Task: estimate the PBEsol result for Cu5Al4 (I4/mmm) (uniaxial [100] strain of -1%).
Answer: mean atomic volume 12.9 Å³ per atom